First-principles data

SnCdPbS3 (space group P3m1), biaxially strained by +1.5% in the (0001) plane by MS2 => energy relative to the unstrained cell 2.977 meV/atom, mean in-plane stress, positive in tension 1.296 GPa
CdN6 (space group C2), under uniaxial strain of +2.4% in the [100] direction, other dimensions fixed by r2SCAN+SOC => energy relative to the unstrained cell 1.117 meV/atom, uniaxial stress, positive in tension 1.042 GPa
InAl2N3 (space group P3m1), +1% uniaxial strain along [0001] by PET-OMat-S (machine-learned potential) => energy relative to the unstrained cell 1.254 meV/atom, uniaxial stress, positive in tension 3.306 GPa
MoTiS4 (space group R3m), ε_[1-100] = -1.6%, uniaxial by GFN1-xTB (tight binding) (remark: doubtful: it relaxed to a cell whose proportions differ from the given one's by over 8%) => energy relative to the unstrained cell 1.679 meV/atom, uniaxial stress, positive in tension -2.007 GPa
Ga4InP3As2 (space group R3m), under uniaxial strain of +1.5% in the [11-20] direction, other dimensions fixed by r²SCAN => energy relative to the unstrained cell 2.227 meV/atom, uniaxial stress, positive in tension 2.102 GPa
ordered Mg0.5Zn0.5Se (space group P-4m2), [100], [001] shear strain component = +2.25% by PET-MAD-S 1.6 (machine-learned potential) => energy relative to the unstrained cell 1.399 meV/atom, shear stress 0.754 GPa
AlRbPH (space group P63mc), biaxially strained by +1.5% in the (0001) plane by LDA => energy relative to the unstrained cell 2.922 meV/atom, mean in-plane stress, positive in tension 1.645 GPa
Sc2InAlN4 (space group R-3m), -1% uniaxial strain along [0001] by r²SCAN => energy relative to the unstrained cell 1.512 meV/atom, uniaxial stress, positive in tension -4.111 GPa
InGa3P3As (space group R3m), -1.5% biaxial strain in the (0001) plane by GFN1-xTB (tight binding) => energy relative to the unstrained cell 4.536 meV/atom, mean in-plane stress, positive in tension -2.112 GPa
ordered In0.2Al0.8P (space group Imm2), [100], [001] shear strain component = +2.25% by GFN1-xTB (tight binding) => energy relative to the unstrained cell 1.575 meV/atom, shear stress 1.001 GPa
β-Si3N4 (space group P63/m), +1.5% biaxial strain in the (0001) plane, other dimensions held by TM => energy relative to the unstrained cell 8.442 meV/atom, mean in-plane stress, positive in tension 8.757 GPa
rock-salt PbTe, ε_[110] = +2.25%, uniaxial by WC => energy relative to the unstrained cell 2.502 meV/atom, uniaxial stress, positive in tension 1.061 GPa
rutile SnO2 (space group P42/mnm), under uniaxial strain of -4.5% in the [110] direction, other dimensions fixed by r²SCAN => energy relative to the unstrained cell 37.45 meV/atom, uniaxial stress, positive in tension -22.55 GPa
γ′-GaSe (space group R-3m), biaxially strained by -3% in the (0001) plane by r2SCAN+D3(BJ) => energy relative to the unstrained cell 18.69 meV/atom, mean in-plane stress, positive in tension -4.212 GPa
CsBrF2 (space group R-3m), biaxially strained by -1.5% in the (0001) plane by PBEsol => energy relative to the unstrained cell 0.871 meV/atom, mean in-plane stress, positive in tension -0.414 GPa
Ag2HgBr2I2 (space group P1), +1.5% biaxial strain in the (010) plane, other dimensions held by r²SCAN => energy relative to the unstrained cell 1.520 meV/atom, mean in-plane stress, positive in tension 0.443 GPa
Cu2CaSiS4 (space group I-42m), ε_[100] = +1.6%, uniaxial by LDA => energy relative to the unstrained cell 0.668 meV/atom, uniaxial stress, positive in tension 0.723 GPa
Li2KSbS4 (space group I-42m), [110], [001] shear strain component = +3% by MACE-MPA-0 (machine-learned potential) => energy relative to the unstrained cell 1.012 meV/atom, shear stress 0.431 GPa
Cu4SnSiS6 (space group Cm), -1.2% biaxial strain in the (001) plane by r²SCAN => energy relative to the unstrained cell 2.553 meV/atom, mean in-plane stress, positive in tension -1.840 GPa
cubic Sr2Si (space group Fm-3m), +1.6% biaxial strain in the (001) plane, other dimensions held by GAM => energy relative to the unstrained cell 3.096 meV/atom, mean in-plane stress, positive in tension 1.165 GPa
ordered In0.8Ga0.2P (space group I-4), ε_[100] = -1.5%, uniaxial by r2SCAN+D3(BJ)-ATM => energy relative to the unstrained cell 1.298 meV/atom, uniaxial stress, positive in tension -1.124 GPa
wolframite-type ScNbO4 (space group P2/c), +1% uniaxial strain along [001] by MACE-MPA-0+D3(BJ) (machine-learned potential) => energy relative to the unstrained cell 0.740 meV/atom, uniaxial stress, positive in tension 2.009 GPa
phi-In2Ag, biaxially strained by -3% in the (001) plane by PBEsol (remark: doubtful: the k-mesh, or the interpolation on it, may be too coarse) => energy relative to the unstrained cell 14.41 meV/atom
CdZnMg2Se4 (space group Cm), biaxially strained by +3% in the (010) plane by PET-OMAD-S+D3(BJ) (machine-learned potential) => energy relative to the unstrained cell 11.77 meV/atom, mean in-plane stress, positive in tension 2.546 GPa
KHS (space group P21/m), biaxially strained by -2.4% in the (001) plane by PBEsol => energy relative to the unstrained cell 3.535 meV/atom, mean in-plane stress, positive in tension -1.128 GPa
TeSe2 (space group R-3m), +3% biaxial strain in the (0001) plane, other dimensions held by CHGNet 0.3.0+D3(BJ) (machine-learned potential) (remark: doubtful: it relaxed to a cell whose proportions differ from the given one's by over 8%) => energy relative to the unstrained cell 7.918 meV/atom, mean in-plane stress, positive in tension 1.444 GPa
ordered Sc0.5Al0.5N (space group Pmmn), ε_[100] = +3%, uniaxial by PBEsol => energy relative to the unstrained cell 11.95 meV/atom, uniaxial stress, positive in tension 12.90 GPa
In3GaSe2S2 (space group R3m), +2% biaxial strain in the (0001) plane by r2SCAN+D3(BJ)-ATM => energy relative to the unstrained cell 6.474 meV/atom, mean in-plane stress, positive in tension 1.867 GPa
Li3N (space group Pm-3m), +1% uniaxial strain along [001] by WC => energy relative to the unstrained cell 0.489 meV/atom, uniaxial stress, positive in tension 1.044 GPa
zinc-blende AlAs (space group F-43m), +1.5% uniaxial strain along [110] by r²SCAN => energy relative to the unstrained cell 1.845 meV/atom, uniaxial stress, positive in tension 1.711 GPa
TiCsO6I (space group P312), (0001) biaxial strain, ε∥ = -3%, ε⊥ = 0 by r²SCAN => energy relative to the unstrained cell 23.17 meV/atom, mean in-plane stress, positive in tension -7.420 GPa
Ga2In3Sc3N8 (space group P2/m), (010) biaxial strain, ε∥ = +2.4%, ε⊥ = 0 by PET-OMat-S+D3(BJ) (machine-learned potential) => energy relative to the unstrained cell 16.63 meV/atom, mean in-plane stress, positive in tension 9.229 GPa